Computed values

Task: estimate the r2SCAN+rVV10 result for Ag2Rh4Ir6Sb8Te7Se9 in P3.
Answer: cell volume per atom 21.4 Å³ per atom

Task: estimate the r2SCAN result for Sr6MgAl6HfO18 in No. 148.
Answer: cell volume per atom 14.2 Å³ per atom